Simulation summary

Within ωB97M-V/SMD//B3LYP-D4, the Ge-N bond-breaking reaction in wet etching of an oxidized germanium nitride surface (modeled as the cluster Ge(OH)3-NHGe(OH)3) by aqueous OH⁻ (3 further explicit waters, etchant at 1 mol/L, associative path) (remark: this method missed its lab check; the change with temperature is unreliable) is found to have a Gibbs energy barrier at 80 °C (largest rise from the reactants or any minimum reached first) of 29.2 kJ/mol and a log10 of the Eyring rate per bond in s⁻¹ (80 °C, 1 mol/L of etchant) of 8.5.
Within ωB97M-V/SMD//B3LYP-D4, Sn-O bond scission by aqueous HF2⁻ in Sn(OH)3-OSi(OH)3 (a model cluster for Sn silicate) (3 further explicit waters, etchant at 1 mol/L, a path on which the metal first binds the new group) (remark: this method missed its lab check; the change with temperature is unreliable; the metal has fewer neighbors than in many solids, so may react far more easily than its film; the metal may hold too few waters; ωB97M-V's barriers on metals are below measured ones; forms with a further bridge, which can be much lower, were left out) is found to have a Gibbs energy barrier at 80 °C (largest rise from the reactants or any minimum reached first) of 53.0 kJ/mol and a log10 of the Eyring rate per bond in s⁻¹ (80 °C, 1 mol/L of etchant) of 5.0.